We ran DFT (PBEsol) on B19 WIr (Pmma) (+0.75% biaxial strain in the (001) plane) and found that its distance from tungsten to the furthest atom in its first coordination sphere is 2.785 Å and its out-of-plane strain normal to (001) is -0.462 %.